Simulation summary

| Compound | Space group | System | Method | Remark | Result |
|---|---|---|---|---|---|
| As4S3Te3 | Cm | sheet, 1 layer | DFT (LDA) | doubtful | valence band maximum below the vacuum level 6.08 eV |
| NiMoAs | No. 189 | - | DFT (r2SCAN) | - | a-axis length 5.977 Å; c-axis length 3.887 Å; mass density 9.512 g/cm³; average nearest-neighbor distance 2.382 Å; shortest interatomic distance 2.294 Å |